DFT results

Calculations on Ge2H6 adsorbed on methylated amorphous SiO2 (a model of SiOCH), with 2.8 Si-CH3 and 1.4 OH per nm² (1.45 nm² cell, gas at 10 Pa) with transition-state theory on ωB97M-V//r²SCAN+rVV10 (remark: not checked against measurements; one patch of a glass that a learned potential made; the slab may have a lower form) yield a log₁₀ of the equilibrium fractional surface coverage of the undissociated molecule at 250 °C, reactions excluded of -7.8.

Calculations on MoOCl4 adsorbed on TiN(111) terminated by a full O overlayer where the next N plane would sit, with one H per three O (surface cell area 0.93 nm², p = 10 Pa) with transition-state theory on r²SCAN+rVV10 (remark: not checked against measurements; includes a rearrangement of the surface) yield a log₁₀ of the equilibrium fractional surface coverage of the undissociated molecule at 250 °C, reactions excluded of 0.0.

With transition-state theory on r²SCAN+rVV10, we obtain for (cyclopentadienyl)trimethoxohafnium adsorbed on a full inhibitor layer of acetylacetone (enol) (bound by Hacac + NH2* → C5H7O2* + NH3; 3.4 per nm²), less one molecule per cell, on amorphous Si3N4 with 4.3 NH2 and 4.3 NH per nm² (1.16 nm² cell, gas at 10 Pa) (remark: not checked against measurements; one patch of a glass that a learned potential made; the slab has a lower form; with estimated vibrations) a log₁₀ of the equilibrium fractional surface coverage of the undissociated molecule at 250 °C, reactions excluded of -10.9.

Calculations on HfCl4 adsorbed on a full inhibitor layer of 1,3-diisopropylimidazol-2-ylidene (bound by IiPr → C9H15N2* + ½ H2; 1.3 per nm²) on bare W(110) (1.48 nm² cell, gas at 10 Pa) with transition-state theory on r²SCAN+rVV10 (remark: not checked against measurements; with estimated vibrations) yield a log₁₀ of the equilibrium fractional surface coverage of the undissociated molecule at 250 °C, reactions excluded of 0.0.

Calculations on bis(ethylbenzene)molybdenum adsorbed on a full inhibitor layer of 3-hexyne (bound by hexyne → C6H9* + ½ H2; 3.3 per nm²) on clean Mo(110) (surface cell area 1.54 nm², p = 10 Pa) with transition-state theory on optB88-vdW//r²SCAN+rVV10 (remark: not checked against measurements; a structure isn't fully relaxed; with estimated vibrations) yield a log₁₀ of the equilibrium fractional surface coverage of the undissociated molecule at 250 °C, reactions excluded of -5.6.

With transition-state theory on optB88-vdW//r²SCAN+rVV10, we obtain for tetrakis(dimethylamido)hafnium adsorbed on a full inhibitor layer of butanal (bound by butanal → C4H7O* + H*; 3.8 per nm²) on bare C54-TiSi2(001) slab (surface cell area 1.57 nm², p = 10 Pa) (remark: not checked against measurements; the inhibitors move aside, over an unknown barrier; the slab has a lower form; with estimated vibrations) a log₁₀ of the equilibrium fractional surface coverage of the undissociated molecule at 250 °C, reactions excluded of -3.6.

With transition-state theory on optB88-vdW//r²SCAN+rVV10, we obtain for methoxo(methyl)bis(methylcyclopentadienyl)hafnium adsorbed on a full inhibitor layer of butanal (bound by butanal → C4H7O* + ½ H2; 3.8 per nm²) on bare Ru(0001) (1.57 nm² cell, gas at 10 Pa) (remark: not checked against measurements; with estimated vibrations) a log₁₀ of the equilibrium fractional surface coverage of the undissociated molecule at 250 °C, reactions excluded of -6.0.

With transition-state theory on optB88-vdW//r²SCAN+rVV10, we obtain for methoxo(methyl)bis(methylcyclopentadienyl)hafnium adsorbed on a full inhibitor layer of butylphosphonic acid (bound by BuPO3H2 + OH* → PC4H10O3* + H2O; 3.3 per nm²), less one molecule per cell, on amorphous HfO2 with 6.7 OH per nm² (1.19 nm² cell, gas at 10 Pa) (remark: not checked against measurements; one patch of a glass that a learned potential made; with estimated vibrations) a log₁₀ of the equilibrium fractional surface coverage of the undissociated molecule at 250 °C, reactions excluded of -1.3.

Calculations on tricarbonyl(1,3-cyclohexadiene)ruthenium adsorbed on amorphous Al2O3 with 7.2 OH per nm² (1.11 nm² cell, gas at 10 Pa) with transition-state theory on optB88-vdW//r²SCAN+rVV10 (remark: not checked against measurements; one patch of a glass that a learned potential made; the slab has a lower form) yield a log₁₀ of the equilibrium fractional surface coverage of the undissociated molecule at 250 °C, reactions excluded of -4.8.

Calculations on (diisopropylamino)silane adsorbed on a full inhibitor layer of butanethiol (bound by BuSH → C4H9S* + ½ H2; 6.1 per nm²), less one molecule per cell, on clean Cu(111) (surface cell area 1.48 nm², p = 10 Pa) with transition-state theory on rev-vdW-DF2//r²SCAN+rVV10 (remark: not checked against measurements; with estimated vibrations) yield a log₁₀ of the equilibrium fractional surface coverage of the undissociated molecule at 250 °C, reactions excluded of -9.9.